Formula & Symmetry & System & Method & Remark & Reduction in lattice thermal conductivity at 300 K [%] & Δ(1/κ) at 300 K [m K/kW] \\
\hline
indium phosphide & - & sodium-for-indium substitution (Na$_{In}$), 1E20 defects/cc, defect charge -2, free-carrier scattering off & r²SCAN + T-matrix and Boltzmann transport & this method missed its lab check on dopants that give free carriers; the defect's scattering is probably a little low & 70 & 36 \\
c-boron nitride & - & interstitial iron (Fe$_{i}$), 1E20 defects/cc, defect charge +2, free-carrier scattering off & PBEsol (partly with r²SCAN force constants) + T-matrix and Boltzmann transport & the same calculation in r2SCAN missed its lab check on dopants that give free carriers; the defect's scattering is probably a little low; from a small supercell, whose images affect the defect strongly; rough, as an atom is too loosely held to be harmonic & 81 & 4.9 \\
zinc-blende boron phosphide & No. 216 & molybdenum-for-boron substitution (Mo$_{B}$), 1E20 defects/cc, defect charge -1, free-carrier scattering off & HSE06 (partly with r²SCAN force constants) + T-matrix and Boltzmann transport & the same calculation in r2SCAN missed its lab check on dopants that give free carriers; from a small supercell, whose images affect the defect strongly & 73 & 5.0 \\
wurtzite ZnO & P63mc & Ga on Zn's site, charge +1, no free-carrier scattering, 1e20 defects/cm³, averaged over directions & PBEsol (partly with r²SCAN force constants) + T-matrix and Boltzmann transport & the same calculation in r2SCAN missed its lab check on dopants that give free carriers; the defect's scattering is probably a little low & 8.0 & 1.9 \\
wurtzite GaN & P63mc & Au on Ga's site, charge +1, 3 unpaired electrons, no free-carrier scattering, 1e20 defects/cm³, averaged over directions & PBEsol (partly with r²SCAN force constants) + T-matrix and Boltzmann transport & the same calculation in r2SCAN missed its lab check on dopants that give free carriers; the defect's scattering is probably a little low; leaves out scattering by the defect's spin or reorientation; from a small supercell, whose images affect the defect strongly & 62 & 7.3 \\
indium gallium zinc oxide & No. 160 & niobium-for-indium substitution (Nb$_{In}$), orientationally averaged, ordered configuration, 1×10²⁰ cm⁻³ defects in the +2 charge state, without scattering by free carriers & PBEsol (partly with r²SCAN force constants) + T-matrix and Boltzmann transport & the same calculation in r2SCAN missed its lab check on dopants that give free carriers; the defect's scattering is probably a little low; the change in the bonds probably reaches beyond the atoms calculated; the real, disordered material conducts heat much less well; probably a little high, from the phonon mesh & 19 & 10 \\
zinc-blende GaP & F-43m & W on Ga's site, charge -1, no free-carrier scattering, 1e20 defects/cm³ & r²SCAN + T-matrix and Boltzmann transport & this method missed its lab check on dopants that give free carriers; the defect's scattering is probably a little low & 60 & 15 \\
rutile tin dioxide & - & vanadium-for-tin substitution, charge state +1, free-carrier scattering neglected, defect concentration 1 × 10²⁰ cm⁻³, directionally averaged & PBEsol (partly with r²SCAN force constants) + T-matrix and Boltzmann transport & the same calculation in r2SCAN missed its lab check on dopants that give free carriers; the defect's scattering is probably a little low; the change in the bonds probably reaches beyond the atoms calculated & 23 & 7.8 \\
aluminum arsenide & - & hafnium-for-aluminum substitution (Hf$_{Al}$), 1E20 defects/cc, defect charge +1, free-carrier scattering off & HSE06 (partly with r²SCAN force constants) + T-matrix and Boltzmann transport & the same calculation in r2SCAN missed its lab check on dopants that give free carriers; the defect's scattering is probably a little low & 72 & 26 \\
4H-silicon carbide & No. 186 & indium-for-silicon substitution (In$_{Si}$), 4H structure, h site of the Si sublattice, defect charge -1, 1 × 10^20 defects per cm³, scattering by free carriers omitted, mean over directions & HSE06 (partly with r²SCAN force constants) + T-matrix and Boltzmann transport & the same calculation in r2SCAN missed its lab check on dopants that give free carriers; the defect's scattering is probably a little low; from a small supercell, whose images affect the defect strongly & 63 & 3.6 \\
gallium antimonide & - & aluminum-for-gallium substitution (Al$_{Ga}$), neutral, defect concentration 1 × 10²⁰ cm⁻³ & r²SCAN + T-matrix and Boltzmann transport & this method missed its lab check & 10 & 3.2 \\
magnesium oxide & - & iron-for-magnesium substitution (Fe$_{Mg}$), q = +1, S = 5/2, without phonon–carrier scattering, n$_{def}$ = 1×10²⁰ cm⁻³ & PBEsol (partly with r²SCAN force constants) + T-matrix and Boltzmann transport & the same calculation in r2SCAN missed its lab check on dopants that give free carriers; the defect's scattering is probably a little low; leaves out scattering by the defect's spin or reorientation & 17 & 3.7 \\